Calculated properties

α-cristobalite SiO2(101) with 4.9 single silanols per nm², reaction O-GaMe2* + MeNH2 → O-GaMe(NHMe)* + CH4 (co-reactant's ligand exchange; following O-H* + GaMe3 → O-GaMe2* + CH4; the grafted Ga is bonded to one O and one OH of the surface), 1.63 nm² cell
functional: HSE06-D3(BJ)//r2SCAN+rVV10 with a ωB97M-V cluster correction
remark: not checked against measurements; includes a rearrangement of the surface
reactant Ead (negative for exothermic adsorption): -1.18 eV